First-principles data

## W2Mn3Si [R-3m]
r2SCAN results
nearest neighbours (Mn–Si): 2.38 Å
nearest neighbours (W–Mn): 2.79 Å

## Cd2PaPuO8 [Cmmm]
r2SCAN results
nearest neighbours (Pu–O): 1.90 Å
nearest neighbours (Pa–O): 2.01 Å
nearest neighbours (Cd–O): 2.26 Å

## Ir5Zr2MgB2 [P4/mbm]
r2SCAN results
nearest neighbours (Ir–B): 2.21 Å
nearest neighbours (Zr–B): 2.67 Å
nearest neighbours (Mg–Ir): 2.69 Å

## InSn2Se3 [I4/mmm]
r2SCAN+rVV10 results
nearest neighbours (In–Se): 2.95 Å
nearest neighbours (Sn–Se): 2.96 Å

## AlZn2Hf [P4/mmm]
r2SCAN results
nearest neighbours (Hf–Al): 2.83 Å
nearest neighbours (Zn–Zn): 2.83 Å

## Ga3NiCa2 [P63/mmc]
r2SCAN results
nearest neighbours (Ni–Ga): 2.60 Å
nearest neighbours (Ca–Ga): 3.06 Å

## ScRh2Al [Fm-3m]
r2SCAN results
nearest neighbours (Rh–Al): 2.68 Å
nearest neighbours (Sc–Rh): 2.68 Å

## Ti6PdMgS12 [C2/m]
r2SCAN results
nearest neighbours (Ti–S): 2.40 Å
nearest neighbours (Mg–S): 2.55 Å
nearest neighbours (Pd–S): 2.55 Å

## GaIr6Fe5 [Cmmm]
r2SCAN results
nearest neighbours (Fe–Ir): 2.58 Å
nearest neighbours (Ir–Ga): 2.59 Å

## CePH [P63/mmc]
r2SCAN results
nearest neighbours (Ce–H): 2.27 Å
nearest neighbours (Ce–P): 2.91 Å

## Mo2FeCsO8 [P-3m1]
r2SCAN+U results
nearest neighbours (Mo–O): 1.72 Å
nearest neighbours (Fe–O): 2.00 Å
nearest neighbours (Cs–O): 3.26 Å

## U2RaNa2O7 [I4/mmm]
r2SCAN+U results
nearest neighbours (U–O): 2.00 Å
nearest neighbours (Na–O): 2.33 Å
nearest neighbours (Ra–O): 3.00 Å